Simulation summary

formula & case & functional & remark & result \\
\hline
product complex of the gas-phase protolysis Ti(N(CH3)2)4 + CH3CH(CH3)OH → Ti(CH3CH(CH3)O)(N(CH3)2)3 + HN(CH3)2 & total electron spin 0 & ωB97X-D3(BJ) & - & entropy at 298 K and 1 bar relative to the separated reactants -203.5 J/(mol K); total Hirshfeld charge on the first reactant's atoms 0.08 e \\
intermediate of the gas-phase ligand exchange between RhCl₃ and Al(N(CH₃)₂)3 giving Rh(N(CH₃)₂)Cl₂ and Al(N(CH₃)₂)2Cl & spin multiplicity 1, containing both the breaking and the forming bonds & ωB97X-D3(BJ) & a ground state's spin is unsure & entropy at 298 K and 1 bar relative to the separated reactants -211.2 J/(mol K) \\
reaction intermediate (AlF₃ + SiHCl → Al(SiHClF)F₂, insertion, gas phase) & S = 0, old bonds retained and new bonds formed, not on the reaction path & ωB97X-D3(BJ) & - & entropy at 298 K and 1 bar relative to the separated reactants -152.6 J/(mol K); Al-H distance (additional bond between the two reactants) 1.70 Å; Al-H Mayer bond order (additional bond between the two reactants) 0.48; total Hirshfeld charge on the first reactant's atoms -0.09 e \\
the reactant complex of the gas-phase protolysis Ta(CH3)2Cl2I + HI → Ta(CH3)Cl2I2 + CH4 & singlet & ωB97X-D3(BJ) & - & entropy at 298 K and 1 bar relative to the separated reactants -115.1 J/(mol K); total Hirshfeld charge on the first reactant's atoms -0.01 e \\
product complex of the gas-phase protolysis Ta((CH3)3CN)(N(CH3)2)3 + (CH3)2NNH2 → Ta(CH3N(CH3)NH)((CH3)3CN)(N(CH3)2)2 + HN(CH3)2 & total electron spin 0 & ωB97X-D3(BJ) & - & entropy at 298 K and 1 bar relative to the separated reactants -198.9 J/(mol K); total Hirshfeld charge on the first reactant's atoms 0.07 e \\
post-reaction complex for the gas-phase ligand metathesis ScBr₃ + In(CH₃)₃ → Sc(CH₃)Br₂ + In(CH₃)₂Br & total electron spin 0 & ωB97X-D3(BJ) & - & entropy at 298 K and 1 bar relative to the separated reactants -171.6 J/(mol K); Br-In distance (additional bond between the two reactants) 2.72 Å; Br-In Mayer bond order (additional bond between the two reactants) 0.41; total Hirshfeld charge on the first reactant's atoms -0.07 e \\
reactant complex of the gas-phase silylation Ir(acac)(CO)2 + Si2Cl6 → Ir(SiCl3)(CO)2 + SiCl3OC(CH3)(CHC(CH3)(O)) & singlet; acac: acetylacetonate & ωB97X-D3(BJ) & - & entropy at 298 K and 1 bar relative to the separated reactants -174.0 J/(mol K); total Hirshfeld charge on the first reactant's atoms -0.02 e \\
pre-reaction complex of the gas-phase ligand exchange WH₂(O)Cl₂ + AlH₃ → WH₃(O)Cl + AlH₂Cl & total electron spin 0 & ωB97X-D3(BJ) & - & entropy at 298 K and 1 bar relative to the separated reactants -155.2 J/(mol K); W-Al distance (additional bond between the two reactants) 2.78 Å; W-Al Mayer bond order (additional bond between the two reactants) 0.27; O-Al distance (additional bond between the two reactants) 1.85 Å; O-Al Mayer bond order (additional bond between the two reactants) 0.68; total Hirshfeld charge on the first reactant's atoms -0.07 e \\
an intermediate of the gas-phase oxidative addition Ir(C2H4)Cp + CH4 → IrH(C2H4)(CH3)Cp & singlet, with both the old and the new bonds & ωB97X-D3(BJ) & - & entropy at 298 K and 1 bar relative to the separated reactants -134.0 J/(mol K); total Hirshfeld charge on the first reactant's atoms -0.08 e \\
intermediate of the gas-phase ligand exchange MoOCl3 + Al(N(CH3)2)3 → MoO(N(CH3)2)Cl2 + Al(N(CH3)2)2Cl & 2S+1 = 2, both reacting bonds (old and new) present & ωB97X-D3(BJ) & - & entropy at 298 K and 1 bar relative to the separated reactants -205.7 J/(mol K); total Hirshfeld charge on the first reactant's atoms -0.06 e; net spin population on the first reactant's atoms 0.96 \\
the reactant complex of the gas-phase abstraction Al(C2H5)3 + O → Al(C2H4)(C2H5)2 + OH & triplet & ωB97X-D3(BJ) & - & entropy at 298 K and 1 bar relative to the separated reactants -104.7 J/(mol K); Al-O distance (additional bond between the two reactants) 1.76 Å; Al-O Mayer bond order (additional bond between the two reactants) 1.08; total Hirshfeld charge on the first reactant's atoms 0.31 e; net spin population on the first reactant's atoms 1.05 \\
reactant complex of the gas-phase abstraction Cu(dmap)2 + CH3 → Cu(CH3N(CH3)CH2C(CH3)O)(dmap) + CH4 & singlet; dmap: 1-dimethylamino-2-propoxide & ωB97X-D3(BJ) & - & entropy at 298 K and 1 bar relative to the separated reactants -160.1 J/(mol K); Cu-C distance (additional bond between the two reactants) 1.91 Å; Cu-C Mayer bond order (additional bond between the two reactants) 0.99; total Hirshfeld charge on the first reactant's atoms 0.08 e \\
the product complex of the gas-phase ligand exchange Pt(acac)2 + SiCl4 → Pt(acac)Cl + SiCl3OC(CH3)(CHC(CH3)(O)) & singlet; acac: acetylacetonate & ωB97X-D3(BJ) & - & entropy at 298 K and 1 bar relative to the separated reactants -165.5 J/(mol K); Pt-Cl distance (additional bond between the two reactants) 2.29 Å; Pt-Cl Mayer bond order (additional bond between the two reactants) 0.63; total Hirshfeld charge on the first reactant's atoms 0.28 e \\
the reactant complex of the gas-phase insertion MoI4 + SiF2 → Mo(SiF2I)I3 & triplet & ωB97X-D3(BJ) & - & entropy at 298 K and 1 bar relative to the separated reactants -145.5 J/(mol K); Mo-F distance (additional bond between the two reactants) 2.33 Å; Mo-F Mayer bond order (additional bond between the two reactants) 0.19; total Hirshfeld charge on the first reactant's atoms 0.08 e; net spin population on the first reactant's atoms 1.96 \\
product complex of the gas-phase abstraction SiH(N(CH3)2)3 + F → SiH(N(CH2)(CH3))(N(CH3)2)2 + HF & spin multiplicity 2 & ωB97X-D3(BJ) & - & entropy at 298 K and 1 bar relative to the separated reactants -106.7 J/(mol K); total Hirshfeld charge on the first reactant's atoms 0.26 e; net spin population on the first reactant's atoms 0.94 \\
entrance-channel complex of the gas-phase CoCl₂ + SiHCl₃ → Co(SiCl₃)Cl + HCl silylation & spin multiplicity 4 & ωB97X-D3(BJ) & - & entropy at 298 K and 1 bar relative to the separated reactants -138.8 J/(mol K); Co-Cl distance (additional bond between the two reactants) 2.61 Å; Co-Cl Mayer bond order (additional bond between the two reactants) 0.24; total Hirshfeld charge on the first reactant's atoms -0.30 e; net spin population on the first reactant's atoms 2.92 \\
pre-reaction complex of the gas-phase ligand exchange TaH₂(CH₃)Cl₂ + AlH₃ → TaH₃Cl₂ + AlH₂(CH₃) & total electron spin 0 & ωB97X-D3(BJ) & - & entropy at 298 K and 1 bar relative to the separated reactants -155.5 J/(mol K); Ta-Al distance (additional bond between the two reactants) 2.78 Å; Ta-Al Mayer bond order (additional bond between the two reactants) 0.46; H-Al distance (additional bond between the two reactants) 1.71 Å; H-Al Mayer bond order (additional bond between the two reactants) 0.43; total Hirshfeld charge on the first reactant's atoms 0.05 e \\
product complex of the gas-phase reaction Ru(C2H5)Cp(CO)2 + SiH(OSiH3)3 → RuH(C2H5)(CO)2 + Si(OSiH3)3(cyclo[CHCHCHCHCH]) & singlet; second reactant: a molecular model of a hydride; surface modeled: silica & ωB97X-D3(BJ) & - & entropy at 298 K and 1 bar relative to the separated reactants -214.9 J/(mol K); Ru-O distance (additional bond between the two reactants) 2.22 Å; Ru-O Mayer bond order (additional bond between the two reactants) 0.15; total Hirshfeld charge on the first reactant's atoms -0.04 e \\
pre-reaction complex of the gas-phase ligand exchange ZrH₃Cl + SiH₄ → ZrH₄ + SiH₃Cl & total electron spin 0 & ωB97X-D3(BJ) & - & entropy at 298 K and 1 bar relative to the separated reactants -126.8 J/(mol K); Zr-Si distance (additional bond between the two reactants) 2.82 Å; Zr-Si Mayer bond order (additional bond between the two reactants) 0.42; Zr-H distance (additional bond between the two reactants) 2.24 Å; Zr-H Mayer bond order (additional bond between the two reactants) 0.14; total Hirshfeld charge on the first reactant's atoms -0.18 e \\
pre-reaction complex of the gas-phase ligand exchange RuHCl(CO)₃ + BH₃ → RuH₂(CO)₃ + BH₂Cl & total electron spin 0 & ωB97X-D3(BJ) & - & entropy at 298 K and 1 bar relative to the separated reactants -153.3 J/(mol K); Ru-B distance (additional bond between the two reactants) 2.26 Å; Ru-B Mayer bond order (additional bond between the two reactants) 0.54; total Hirshfeld charge on the first reactant's atoms 0.15 e \\
reactant complex of the gas-phase protolysis Pt(MeCp)(CH3)(OH)2 + H2O → Pt(MeCp)(OH)3 + CH4 & total electron spin 0 & ωB97X-D3(BJ) & - & entropy at 298 K and 1 bar relative to the separated reactants -135.9 J/(mol K); total Hirshfeld charge on the first reactant's atoms 0.10 e \\
pre-reaction complex of the gas-phase protolysis PtF₆ + CH₃CH(CH₃)OH → Pt(CH₃CH(CH₃)O)F₅ + HF & total spin 1 & ωB97X-D3(BJ) & - & entropy at 298 K and 1 bar relative to the separated reactants -138.3 J/(mol K); total Hirshfeld charge on the first reactant's atoms -0.51 e; net spin population on the first reactant's atoms 1.00 \\
product-complex minimum on the gas-phase potential energy surface for the protolysis Pt(OH)F₅ + H₂O → Pt(OH)₂F₄ + HF & total spin 1 & ωB97X-D3(BJ) & - & entropy at 298 K and 1 bar relative to the separated reactants -137.3 J/(mol K); F-H distance (shorter additional bond between the two reactants) 1.53 Å; F-H Mayer bond order (shorter additional bond between the two reactants) 0.14; F-H distance (longer additional bond between the two reactants) 1.57 Å; F-H Mayer bond order (longer additional bond between the two reactants) 0.14; total Hirshfeld charge on the first reactant's atoms -0.31 e \\
reactant complex of the gas-phase protolysis YCp3 + N2H4 → Y(NH2NH)Cp2 + CpH & total electron spin 0 & ωB97X-D3(BJ) & - & entropy at 298 K and 1 bar relative to the separated reactants -154.8 J/(mol K); total Hirshfeld charge on the first reactant's atoms -0.20 e \\
prereactive complex in the gas-phase abstraction reaction of Al(C₂H₅)₃ with NH₂ forming Al(CH₃CH)(C₂H₅)₂ and NH₃ & spin multiplicity 2 & ωB97X-D3(BJ) & - & entropy at 298 K and 1 bar relative to the separated reactants -130.7 J/(mol K); Al-N distance (additional bond between the two reactants) 1.79 Å; Al-N Mayer bond order (additional bond between the two reactants) 1.16; total Hirshfeld charge on the first reactant's atoms 0.21 e; net spin population on the first reactant's atoms 0.96 \\
the product complex of the gas-phase reaction Ru(cyclo[CHCHCHCHN])(EtCp) + Si(CH3)(OSiH3)3 → Ru(cyclo[CHCHCHCHN])(CH3) + Si(OSiH3)3(cyclo[C(CH2CH3)CHCHCHCH]) & singlet; second reactant: a molecular model of a methyl; surface modeled: a low-k organosilicate & ωB97X-D3(BJ) & - & entropy at 298 K and 1 bar relative to the separated reactants -227.0 J/(mol K); Ru-Si distance (additional bond between the two reactants) 2.35 Å; Ru-Si Mayer bond order (additional bond between the two reactants) 0.74; Ru-H distance (additional bond between the two reactants) 1.58 Å; Ru-H Mayer bond order (additional bond between the two reactants) 0.59; total Hirshfeld charge on the first reactant's atoms 0.26 e \\